Computed values

Calculations on HCO* → CH* + O* on the Ni-terminated δ-Ni2Si(100) surface (b < a < c setting) with 15.3 Si/nm² preadsorbed (cell cross-section 1.05 nm^2) with harmonic transition-state theory on rev-vdW-DF2 (remark: this method missed its lab check on clean surfaces' barriers) yield a lg(k_fwd/s⁻¹) at 200 °C of 6.9, a lg(k_fwd/s⁻¹) at 300 °C of 8.0, a lg(k_fwd/s⁻¹) at 400 °C of 8.8 and a 300 °C reverse rate constant per site at unit coverages, log10(k/s⁻¹) of -8.5.